r2SCAN meta-GGA gives AlGaNb2O8 (Cm) an energy of mixing from GaNbO4 and AlNbO4 in the C2/m structure of 5.162 meV/atom.